Calculated properties

formula, space group, theory, remark, result, measured
BaTb2ZnO5, No. 62, r²SCAN, without LO-TO splitting, top zone-centre optical mode 601 cm-1, -
BaLa2MgO5, No. 71, HSE, -, mean atomic volume 15.5 Å3/atom, -
delta′-dititanium nitride, -, GGA-PBEsol, -, calculated density 4.93 g/cc; N(E_F) 0.40 per eV per atom, Ti2N (P42/mnm): density 4.91 g/cm³ (X-ray density)
TiNbS6, Pm, r²SCAN, the magnetic order is undecided, total magnetic moment per atom 0.03 Bohr magnetons per atom, -